Calculated properties

| Crystal | Symmetry | Case | Functional | Specific surface energy [J m⁻²] |
|---|---|---|---|---|
| PbTiS₂(0001) surface | R3̄m | - | r2SCAN | 0.33 |
| CaMgPt2P2 | Pmc21 | (111) surface | r2SCAN | 1.11 |